Calculated properties

According to rev-vdW-DF2, W2TiMoTe8 [P3m1, No. 156] has a mean atomic volume of 26.0 Å^3/atom.